Simulation summary

r2SCAN predicts that orthorhombic LaCo2Zn5 (space group Immm) has a resistivity times mean free path along worst axis of 23.5 ×10⁻¹⁶ Ω m².